Relaxed structures from a DFT study of interstitial H in amorphous InGaZnO4

They can include metastable forms and reference structures, such as a clean host or a free molecule. Learned potentials proposed many of the starting structures, and made any amorphous part.

A periodic cell (Ga24HIn24O96Zn24, charge -1), relaxed in r2SCAN:
169
Lattice="12.9342 0 0 0 12.9342 0 0 0 12.9342" pbc="T T T"
O 8.432 10.626 0.004
O 1.044 1.388 0.119
O 0.437 11.239 0.148
O 12.107 3.276 0.191
O 11.566 8.58 0.29
In 7.77 8.683 0.279
In 10.164 11.8 0.321
O 1.981 4.409 0.38
In 10.247 4.064 0.6
Zn 3.821 3.696 0.807
O 8.269 5.23 0.795
O 8.852 2.522 0.925
O 10.884 6.053 0.981
O 0.964 6.987 0.952
O 2.756 9.553 1.032
Zn 7.126 3.626 1.088
Zn 6.928 11.486 1.09
H 5.174 11.478 1.368
O 11.008 0.335 1.46
Zn 2.249 1.283 1.603
Zn 12.204 1.898 1.559
Ga 1.595 10.955 1.576
O 4.659 7.525 1.663
O 9.091 8.092 1.901
Ga 10.771 8.899 1.908
O 6.729 9.494 1.946
In 4.684 9.824 1.938
O 2.761 12.361 1.867
In 2.547 7.606 2.026
Zn 12.468 6.332 2.073
O 7.938 12.729 2.099
Ga 8.887 6.271 2.179
O 10.465 10.659 2.295
O 5.747 3.94 2.413
O 3.107 2.794 2.527
In 9.407 1.316 2.65
O 10.784 2.988 2.686
O 0.462 0.956 2.799
Zn 11.989 12.251 2.91
In 5.287 5.896 2.979
O 0.447 10.853 2.996
O 5.228 0.524 3.126
O 11.82 7.976 3.14
O 3.106 5.899 3.231
O 7.27 6.556 3.24
Zn 4.953 2.439 3.297
O 0.042 4.978 3.318
Ga 3.732 12.43 3.415
Zn 7.438 8.601 3.521
In 1.913 4.162 3.559
O 9.758 5.754 3.737
O 2.323 8.715 3.745
Ga 6.931 12.875 3.695
O 4.172 10.68 3.841
O 7.804 1.511 4.127
O 10.424 12.908 4.129
In 11.302 4.197 4.304
In 0.35 9.219 4.333
In 9.649 10.919 4.379
O 7.471 11.236 4.438
Ga 0.969 1.085 4.526
O 2.764 0.449 4.694
O 9.021 8.844 4.725
Zn 7.885 5.579 4.892
In 10.651 7.479 4.867
O 0.989 2.858 4.962
Zn 2.37 6.707 5.067
O 6.211 8.841 5.138
O 5.452 5.952 5.16
Ga 3.298 9.606 5.187
O 11.519 9.887 5.188
O 5.072 2.803 5.268
O 0.553 7.311 5.321
O 12.828 0.117 5.65
O 2.781 4.78 5.686
Ga 6.199 10.834 5.794
O 5.912 12.815 5.783
O 10.997 2.791 5.856
O 8.073 3.939 5.864
Ga 4.605 4.505 5.937
In 7.111 2.05 5.995
O 11.082 5.65 5.979
O 3.534 7.928 5.986
O 1.641 10.088 6.071
In 10.778 0.63 6.163
In 4.167 0.973 6.227
Ga 5.299 7.588 6.165
Zn 7.928 8.564 6.374
O 7.989 6.647 6.521
O 4.463 10.458 6.454
O 9.944 11.506 6.5
Zn 1.003 11.901 6.596
Ga 9.585 3.474 6.83
In 1.444 3.486 6.881
In 12.676 6.574 7.048
O 10.904 8.052 7.021
Ga 11.127 9.982 7.026
O 8.923 1.676 7.101
O 7.218 10.141 7.288
O 2.776 12.587 7.366
O 3.255 2.479 7.543
O 5.362 4.665 7.63
Zn 9.732 6.479 7.609
O 5.859 1.776 7.756
Ga 1.254 9.48 7.877
O 12.721 10.746 7.905
Zn 8.637 11.277 7.94
O 0.555 1.889 7.955
O 0.622 4.967 7.992
O 5.706 7.679 7.997
Ga 3.71 11.115 7.996
O 9.697 4.589 8.303
In 6.973 6.011 8.433
O 0.682 7.863 8.353
O 10.955 0.511 8.455
Ga 4.798 3.127 8.46
Zn 2.122 1.043 8.575
O 10.206 10.221 8.76
O 2.627 10.007 8.925
Zn 6.127 0.311 8.96
Zn 9.125 1.209 9.009
O 8.593 7.26 8.987
O 5.205 11.43 9.019
In 6.059 9.391 9.175
O 7.948 12.598 9.168
Ga 12.255 1.626 9.279
In 11.513 11.645 9.594
Zn 0.503 4.429 9.832
O 11.805 3.271 9.912
Ga 10.09 3.999 10.045
In 9.558 8.667 10.102
O 4.406 3.387 10.181
Zn 0.26 7.574 10.187
O 7.781 9.814 10.227
O 2.525 0.67 10.318
O 9.008 2.558 10.31
O 7.008 5.146 10.292
O 12.719 0.176 10.386
O 5.044 0.641 10.505
O 11.327 7.643 10.6
O 1.626 3.159 10.815
O 4.876 9.717 10.944
Ga 3.281 2.176 11.011
Ga 4.673 11.729 10.987
O 0.621 5.91 11.074
In 7.891 11.668 11.114
O 0.887 9.15 11.16
Zn 5.838 4.064 11.326
O 10.021 5.092 11.528
In 2.906 9.354 11.538
O 11.093 10.769 11.488
Zn 8.005 6.017 11.689
O 9.268 0.096 11.79
O 3.029 11.443 11.796
In 1.33 12.703 11.754
Zn 8.508 1.851 12.044
O 9.104 7.665 11.971
O 3.191 7.243 12.129
Ga 10.803 6.905 12.226
Ga 12.497 9.796 12.229
O 6.149 12.102 12.237
Zn 5.569 1.099 12.348
O 6.485 7.392 12.253
O 6.691 2.638 12.366
Ga 0.851 3.156 12.468
Ga 1.739 6.049 12.48
O 3.828 1.965 12.782
Ga 4.884 6.804 12.783
O 4.954 4.992 12.865

A periodic cell (Ga24HIn24O96Zn24, charge -1), relaxed in HSE06:
169
Lattice="12.9342 0 0 0 12.9342 0 0 0 12.9342" pbc="T T T"
O 1.057 1.406 0.111
O 0.477 11.249 0.141
O 12.082 3.268 0.214
O 11.565 8.606 0.293
In 7.779 8.687 0.284
In 10.162 11.801 0.308
O 1.965 4.431 0.38
In 10.232 4.082 0.585
Zn 3.804 3.712 0.818
O 8.275 5.23 0.808
O 8.86 2.533 0.925
O 10.909 6.05 0.955
O 0.984 6.991 0.971
O 2.774 9.56 1.041
Zn 7.12 3.625 1.078
Zn 6.945 11.496 1.089
H 5.153 11.493 1.379
O 10.986 0.32 1.469
Zn 2.193 1.29 1.646
Zn 12.156 1.903 1.592
Ga 1.605 10.955 1.581
O 4.656 7.514 1.677
O 9.091 8.079 1.89
Ga 10.766 8.896 1.912
O 6.724 9.493 1.935
In 4.691 9.838 1.927
O 2.747 12.375 1.878
In 2.56 7.611 2.035
Zn 12.476 6.324 2.075
O 7.92 12.743 2.123
Ga 8.857 6.271 2.196
O 10.449 10.651 2.303
O 5.727 3.949 2.403
O 3.081 2.807 2.54
In 9.389 1.31 2.654
O 10.753 2.976 2.712
O 0.442 0.969 2.82
Zn 11.973 12.238 2.91
In 5.276 5.891 2.994
O 0.438 10.838 2.983
O 11.807 7.969 3.143
O 5.224 0.527 3.153
O 3.099 5.897 3.242
Zn 4.934 2.447 3.3
O 0.031 4.951 3.321
O 7.253 6.551 3.251
Ga 3.734 12.427 3.411
Zn 7.427 8.602 3.518
In 1.908 4.17 3.588
O 9.746 5.757 3.738
O 2.304 8.709 3.742
Ga 6.925 12.877 3.72
O 4.146 10.67 3.815
O 7.806 1.505 4.147
O 10.414 12.896 4.141
In 11.282 4.197 4.302
In 0.342 9.213 4.325
In 9.649 10.914 4.39
Ga 0.971 1.088 4.541
O 7.475 11.238 4.451
O 2.765 0.442 4.694
O 9.026 8.84 4.711
Zn 7.894 5.576 4.906
In 10.648 7.48 4.863
O 1.028 2.852 4.987
Zn 2.375 6.711 5.075
O 6.218 8.833 5.143
O 5.435 5.951 5.165
Ga 3.289 9.605 5.168
O 11.521 9.873 5.188
O 5.079 2.806 5.272
O 0.556 7.314 5.322
O 12.831 0.129 5.666
O 2.785 4.78 5.704
O 11.002 2.786 5.848
Ga 6.209 10.828 5.804
O 5.908 12.807 5.79
O 8.095 3.929 5.869
Ga 4.604 4.501 5.949
In 7.126 2.061 6.001
O 11.087 5.658 5.956
O 3.54 7.937 5.975
O 1.637 10.086 6.056
In 10.78 0.624 6.159
In 4.174 0.969 6.207
Ga 5.297 7.59 6.164
Zn 7.932 8.557 6.357
O 4.462 10.458 6.418
O 7.967 6.638 6.537
O 9.959 11.49 6.507
Zn 1.004 11.897 6.6
Ga 9.602 3.46 6.835
In 1.466 3.478 6.9
In 12.673 6.564 7.027
O 10.883 8.043 7.008
Ga 11.133 9.97 7.025
O 8.942 1.667 7.097
O 7.229 10.13 7.282
O 2.79 12.579 7.363
O 3.284 2.466 7.527
O 5.37 4.652 7.634
Zn 9.715 6.465 7.609
O 5.889 1.769 7.746
Ga 1.252 9.463 7.85
O 12.725 10.733 7.896
O 0.601 1.896 7.987
O 0.617 4.965 7.971
O 5.697 7.687 7.998
Ga 3.712 11.09 7.966
Zn 8.656 11.245 7.956
O 9.737 4.576 8.298
O 0.642 7.865 8.335
In 6.946 6.027 8.443
O 10.98 0.505 8.461
Ga 4.821 3.103 8.452
Zn 2.172 1.027 8.586
O 10.234 10.209 8.776
Zn 6.147 0.26 8.907
O 2.627 9.985 8.884
Zn 9.142 1.19 9.008
O 8.582 7.248 8.991
O 5.211 11.384 8.976
In 6.065 9.387 9.172
O 7.971 12.577 9.171
Ga 12.282 1.619 9.28
In 11.541 11.637 9.587
Zn 0.476 4.463 9.825
O 11.81 3.258 9.914
Ga 10.098 3.986 10.044
In 9.546 8.654 10.089
O 4.411 3.372 10.164
Zn 0.245 7.601 10.182
O 7.787 9.824 10.207
O 9.022 2.547 10.303
O 6.985 5.167 10.29
O 12.768 0.154 10.358
O 2.545 0.743 10.353
O 5.093 0.567 10.46
O 11.313 7.658 10.607
O 1.591 3.222 10.845
O 4.87 9.708 10.924
Ga 3.217 2.277 11.038
Ga 4.69 11.705 10.971
O 0.629 5.942 11.068
In 7.875 11.666 11.119
O 0.895 9.153 11.175
Zn 5.823 4.069 11.324
O 10.01 5.087 11.52
In 2.908 9.356 11.538
O 11.132 10.814 11.5
Zn 8.005 6.03 11.676
O 3.028 11.438 11.745
O 9.238 0.086 11.808
In 1.358 12.722 11.755
Zn 8.508 1.857 12.043
O 9.1 7.676 11.965
O 3.197 7.258 12.137
Ga 10.798 6.926 12.231
Ga 12.512 9.818 12.24
O 6.147 12.086 12.246
Zn 5.545 1.113 12.277
O 6.487 7.404 12.282
O 6.691 2.638 12.355
Ga 0.824 3.176 12.499
Ga 1.737 6.071 12.478
O 3.84 2.013 12.757
Ga 4.886 6.811 12.794
O 4.938 5.003 12.854
O 8.441 10.619 12.931
